First-principles data

## Ta2MoIr (Fm-3m)
r²SCAN results
formation enthalpy: -0.44 eV atom⁻¹

## Ag2HgGeS3Te (Cm, No. 8)
r²SCAN-L results
formation enthalpy: -0.22 eV atom⁻¹

## MoPd2Ir (Cmcm)
r²SCAN results
average bond length from Pd to its 12 closest atoms: 2.758 Å

## TiPtNi2 (Cmcm, No. 63)
PBEsol results
calculated energy band gap: 0.00 eV